Formula & Case & Method & Remark & Result \\
\hline
(100)-oriented Si0.5Ge0.5 with a 2×1 surface whose dimer atoms each carry one Cl & etch step (*Si)SiCl3 + *Ge-Cl → *Si-*Ge + SiCl4(g), where the two that stay were already bonded before the step (SiCl4 leaving, with a neighbour's Cl; once the site has reacted with 2 HCl), starting coordination of the Si site: 3 Cl at 2.04, 2.04, 2.04 Å + 1 Si at 2.38 Å, scissile bond 2.38 Å, A_cell = 1.22 nm² & r2SCAN+rVV10 & includes the strain of a crowded layer; one random arrangement of the alloy & Si-Cl distance at the transition state (a bond that the reaction forms) 2.29 Å; scissile Ge–Cl bond length in the transition structure 2.36 Å; TS bond distance of the Si–Si bond cleaved in the reaction 3.33 Å \\
bare Ta(110) surface & reaction SiCl4 → SiCl3* + Cl* (dissociative adsorption), lateral cell area of 1.23 nm² & r2SCAN+rVV10 & - & d(Si–Cl) at the TS (bond cleaved) 2.31 Å; lower bound on ν‡ (imaginary mode, absolute value) 113 cm^-1 \\